First-principles data

With r²SCAN+rVV10, we obtain for the band of the bend of OH bonded to Hf (one mode per cell) at the reacting site after the step O-H* + RuCp2 → O-Ru(C5H5)* + CpH on hydroxylated m-HfO2(-111) surface (OH coverage: 2.3 nm⁻² terminal, 2.3 nm⁻² bridging) (slab model with a cell area of 1.3 nm²) (remark: such values missed their lab check in r2SCAN+rVV10; the product may have lower forms) a harmonic wavenumber of 723 cm-1.
Calculations on the etch step (*O)3Si(OH) + HF(g) + NH3(g) → (*O)2SiF(OH) + *OH + NH3(g) (HF breaking the Si-O back bond, with NH3 as the proton's relay) on SiO2 (amorphous, free surface OH: 1.4 nm⁻²) (Si site with initial Si-O bond lengths of 1.62, 1.64, 1.64 and 1.66 Å, cleavage of the 1.66 Å bond, 1.45 nm² surface cell) with HSE06-D3(BJ)//r²SCAN+rVV10 (remark: not checked against measurements; one patch of a glass that a learned potential made; one site of one small amorphous model; the surface is metastable, as it has a lower form) yield a co-adsorption energy of both molecules before reaction (negative if bound) of -2.05 eV, a reaction energy (from the separated reactants to the separated products) of -2.13 eV, a reaction energy (from the separated reactants to the separated products, at the best site found) of -2.21 eV, a reaction energy (from the separated reactants to the adsorbed products, before desorption) of -2.87 eV and a desorption energy of the gaseous product of 0.73 eV.